| Crystal | Space group | System | Theory | Remark | Result | lab value |
|---|---|---|---|---|---|---|
| RhIrIn2 | Fm-3m | (110) surface | r²SCAN | - | work function 4.8 eV | - |
| copper indium telluride (CuInTe2) | I-42d, no. 122 | - | r²SCAN | - | formation energy -0.4 eV/atom | formation enthalpy -107.1 kJ/mol |
| Be2Nb | P6_3/mmc, no. 194 | - | r2SCAN+rVV10 | - | formation energy -0.2 eV/atom | Be2Nb (Fd-3m): formation enthalpy -61.09 kJ/mol, or -0.2111 eV/atom (298.15 K) |
| Ba4Mg | I4/mmm | - | GGA-PBEsol | - | shear modulus 6 GPa; Young's modulus 15 GPa | - |
| In2Sc3Te6 | C2/m, no. 12 | - | Ziman's formula (on r2SCAN's electron-phonon coupling, with PBEsol's spin-orbit correction) | - | rise of the phonon-limited resistivity with temperature at 300 K in r2SCAN, with any correction for spin-orbit coupling 0.347 % per K | - |
| CoFe6 | R-3m, no. 166 | - | Meep, on r2SCAN | - | contrast of the mask's dense lines 93.9 %; mask's difference in best focus between two pitches 16.0 nm | - |
| Janus SnSeS | P3m1 | - | r2SCAN+rVV10 | - | magnetic moment 0.0 μB/atom | - |
| (100)-oriented AlCa2SrN3 surface | P2_1/c, no. 14 | - | r²SCAN | - | surface energy 0.9 J/m2 | - |
| (001)-oriented Zr2HfN4 surface | Cmcm, no. 63 | - | r²SCAN | may be polar | surface energy 1.7 J/m2 | - |
| Y3Se4 | C2/m | - | r2SCAN+rVV10 | - | magnetic moment 0.0 μB/atom | - |
| Ca3Ti2O7 | Cmcm | wavelength: 589 | HSE06 with independent particles, at long wavelengths | - | long-wave refractive index by independent particles on HSE06's bands 2.05; long-wave birefringence by independent particles on HSE06's bands 0.048 | Ca3Ti2O7 (Cmc21): refractive index 2.16 (at 589 nm, least principal value) |
| Zn2La2O5 | Pnma, no. 62 | - | r2SCAN+rVV10 | - | volume 14 Å³/atom | - |